Simulation summary

| Formula | System | Theory | Remark | Initial-state Zn 1s core-level binding energy shift relative to the Zn average in the defect-free film [eV] | Defect-induced initial-state shift in the Zn 1s binding energy of the same atom [eV] |
|---|---|---|---|---|---|
| amorphous InGaZnO4 (cooled at 270 K/ps) | Zn atom (bonded to 5 O; 1.57 Å from the defect) at an O vacancy (charge +2; the missing O was bonded to 2 In and 2 Zn; nearest metals Zn at 1.6 Å, Zn at 1.9 Å, In at 2.5 Å, In at 2.6 Å and Ga at 3.0 Å) | r2SCAN meta-GGA | not checked against measurements; a learned potential made the glass; includes a lasting rearrangement of the glass; without the cell's charged background, about 0.2 eV higher per unit of positive charge; with the core hole its sign may differ | 0.31 | 0.04 |
| a-InGaZnO (In:Ga:Zn = 5:1:3) | Zn atom (bonded to 3 O; to 4 O without the defect; 2.32 Å from the defect) at an O vacancy holding one H (charge +1; as H on metal; the missing O was bonded to 1 Ga and 2 Zn; nearest metals Ga at 1.8 Å, Zn at 2.0 Å, Zn at 2.3 Å, Zn at 2.9 Å and Zn at 3.2 Å) | r2SCAN meta-GGA | not checked against measurements; a learned potential made the glass; without the cell's charged background, about 0.2 eV higher per unit of positive charge; with the core hole its sign may differ | 1.04 | 1.19 |
| amorphous In-Ga-Zn oxide (In:Ga:Zn = 4:1:1) | Zn atom (bonded to 4 O; to 5 O without the defect; 2.49 Å from the defect) at an O vacancy (charge +2; the missing O was bonded to 1 In, 1 Ga and 2 Zn; nearest metals In at 2.3 Å, Zn at 2.4 Å, Zn at 2.5 Å, Ga at 3.1 Å and Zn at 3.2 Å) | r2SCAN meta-GGA | not checked against measurements; a learned potential made the glass; includes a lasting rearrangement of the glass; without the cell's charged background, about 0.2 eV higher per unit of positive charge; with the core hole its sign may differ | 0.38 | 0.08 |
| indium zinc oxide (amorphous, 1 In per 2 Zn) | Zn atom (neighbours O at 1.95, 2.00, 2.04 and 2.10 Å; nearest metal Zn at 2.79 Å; 2.59 Å from the defect) at interstitial H (charge +1; as a hydroxyl; nearest metals Zn at 2.4 Å, Zn at 2.6 Å, Zn at 2.6 Å, Zn at 2.6 Å and Zn at 2.7 Å) | r2SCAN meta-GGA | not checked against measurements; a learned potential made the glass; the structure isn't a minimum in HSE06; without the cell's charged background, about 0.2 eV higher per unit of positive charge; with the core hole its sign may differ | 0.49 | 0.22 |